Task: estimate the DFT-r2SCAN result for a near-interface N dangling bond back-bonded to three Ga atoms in Al2O3/GaN(0001) (1.1 Å into the GaN from interface 2, the N face, (000-1), of GaN against Al2O3, total charge 0, reaction: N• + H2 → N-H + H) (remark: one path at one site in one model; the released atom ends up bonded, not free; a doubtful saddle; no saddle lies above both ends; not checked against measurements).
Answer: energy of the transition state relative to the neutral dangling bond alone and H2 in the gas 0.60 eV

Q: What does r²SCAN+rVV10 give for an Si2=N• dangling bond near the Si3N4/polar Al0.25Ga0.75N interfaces (5.5 Å into the amorphous Si3N4 from interface 1, the metal face, (0001), of Al0.25Ga0.75N against Si3N4, total charge 0, reaction: N• + H2 → N-H + H) (remark: one path at one site in one model; the released atom ends up bonded, not free; not checked against measurements)?
A: The energy of the transition state relative to the neutral dangling bond alone and H2 in the gas is 1.02 eV, the energy of the final state relative to the neutral dangling bond alone and H2 in the gas is -0.06 eV and the reaction energy from separated reactants to separated products is -0.01 eV.

Q: What does HISS give for an N dangling bond bonded to three Ga, close to the interface of Si3N4 on polar GaN faces (0.9 Å into the GaN from interface 2, the N face, (000-1), of GaN against Si3N4, total charge 0, reaction: N• + H2 → N-H + H) (remark: one path at one site in one model; the released atom ends up bonded, not free; not checked against measurements)?
A: The energy of the transition state relative to the neutral dangling bond alone and H2 in the gas is 0.84 eV, the energy of the final state relative to the neutral dangling bond alone and H2 in the gas is -0.36 eV and the reaction energy from separated reactants to separated products is -0.30 eV.

Task: estimate the HISS result for a near-interface Ga dangling bond with three N back-bonds at SiO2/GaN(1-100) (0.7 Å into the GaN from interface 2, total charge 0, reaction: Ga• + H2 → Ga-H + H) (remark: one path at one site in one model; a doubtful saddle; no saddle lies above both ends; not checked against measurements).
Answer: energy of the transition state relative to the neutral dangling bond alone and H2 in the gas 1.18 eV

Q: What does r²SCAN+rVV10 give for a near-interface Ga dangling bond with three N back-bonds at HfO2/GaN(0001) (0.7 Å into the GaN from interface 1, the Ga face, (0001), of GaN against HfO2, total charge 0, reaction: Ga• + H2 → Ga-H + H) (remark: one path at one site in one model; the released atom ends up bonded, not free; a doubtful saddle; no saddle lies above both ends; not checked against measurements)?
A: The energy of the transition state relative to the neutral dangling bond alone and H2 in the gas is 0.91 eV.

Q: What does HISS give for an N dangling bond (backed by two Si) near the interface of Si3N4 on Si(001) (4.4 Å into the amorphous Si3N4 from interface 1, total charge 0, reaction: N• + H2 → N-H + H) (remark: one path at one site in one model; not checked against measurements)?
A: The energy of the transition state relative to the neutral dangling bond alone and H2 in the gas is 0.71 eV and the reaction energy from separated reactants to separated products is -0.20 eV.

Q: What does LC-ωPBE give for a •Si≡Si_3 centre near the interface of Si(001)/SiO2/HfO2 (0.6 Å into the Si from interface 4, the lower (001) face of Si against SiO2, total charge 0, reaction: Si• + H2 → Si-H + H) (remark: one path at one site in one model; the released atom ends up bonded, not free; an end point may not be fully relaxed; more than one step, with one saddle converged; the same calculation in HSE06 missed its lab check)?
A: The energy of the transition state relative to the neutral dangling bond alone and H2 in the gas is 1.35 eV.

Task: estimate the DFT-HSE06 result for a dangling bond of Si3≡Si• type near the Si(001)/SiO2 interface (0.7 Å into the Si from interface 2, total charge 0, reaction: Si• + H2 → Si-H + H) (remark: one path at one site in one model; the released atom ends up bonded, not free; an end point may not be fully relaxed; more than one step, with one saddle converged; this method missed its lab check).
Answer: energy of the transition state relative to the neutral dangling bond alone and H2 in the gas 1.22 eV

Q: What does DFT-r2SCAN give for a near-interface Si dangling bond with three C back-bonds at Al2O3/4H-SiC(0001) (0.9 Å into the 4H-SiC from interface 1, the Si face, (0001), of 4H-SiC against Al2O3, total charge 0, reaction: Si• + H2 → Si-H + H) (remark: one path at one site in one model; a doubtful saddle; no saddle lies above both ends; the H2 is bound to the site; the same calculation in HSE06 missed its lab check)?
A: The energy of the transition state relative to the neutral dangling bond alone and H2 in the gas is 1.10 eV.

Task: estimate the DFT-HSE06 result for a near-interface N dangling bond back-bonded to three Al atoms in Al2O3/Al0.25Ga0.75N(0001) (1.1 Å into the Al0.25Ga0.75N from interface 2, the N face, (000-1), of Al0.25Ga0.75N against Al2O3, total charge 0, reaction: N• + H2 → N-H + H) (remark: one path at one site in one model; the H2 is bound to the site; the released atom ends up bonded, not free; a doubtful saddle; no saddle lies above both ends; not checked against measurements).
Answer: energy of the transition state relative to the neutral dangling bond alone and H2 in the gas 0.60 eV

Task: estimate the DFT-HSE06 result for a Ge dangling bond (backed by three Ge) near the interface of GeO2 on Ge(001) (1.5 Å into the Ge from interface 2, total charge 0, reaction: Ge• + H2 → Ge-H + H) (remark: one path at one site in one model; the released atom ends up bonded, not free; more than one step, with one saddle converged; not checked against measurements).
Answer: energy of the transition state relative to the neutral dangling bond alone and H2 in the gas 1.72 eV

Q: What does r²SCAN+rVV10 give for a silicon dangling bond backed by two Si and one Ge near the interface of HfO2/SiO2 on Si0.75Ge0.25(001) biaxially strained to Si (0.4 Å into the Si0.75Ge0.25 from interface 1, the upper (001) face of Si0.75Ge0.25 against SiO2, total charge 0, reaction: Si• + H2 → Si-H + H) (remark: one path at one site in one model; the released atom ends up bonded, not free; a higher saddle may be missing; the same calculation in HSE06 missed its lab check)?
A: The energy of the transition state relative to the neutral dangling bond alone and H2 in the gas is 1.04 eV.

Task: estimate the DFT-r2SCAN result for a germanium dangling bond with three silicon neighbors near the interface between SiO2 and relaxed Si0.75Ge0.25(001) (0.5 Å into the Si0.75Ge0.25 from interface 2, total charge 0, reaction: Ge• + H2 → Ge-H + H) (remark: one path at one site in one model; the released atom ends up bonded, not free; the same calculation in HSE06 missed its lab check).
Answer: energy of the transition state relative to the neutral dangling bond alone and H2 in the gas 0.96 eV, energy of the final state relative to the neutral dangling bond alone and H2 in the gas 0.08 eV and reaction energy from separated reactants to separated products 1.35 eV

Q: What does LC-ωPBE give for a Si_3≡C• defect near the interface of SiO2 on the polar faces of 4H-SiC (0.8 Å into the 4H-SiC from interface 2, the C face, (000-1), of 4H-SiC against SiO2, total charge 0, reaction: C• + H2 → C-H + H) (remark: one path at one site in one model; the H2 is bound to the site; the released atom ends up bonded, not free; a doubtful saddle; no saddle lies above both ends; the same calculation in HSE06 missed its lab check)?
A: The energy of the transition state relative to the neutral dangling bond alone and H2 in the gas is 1.19 eV.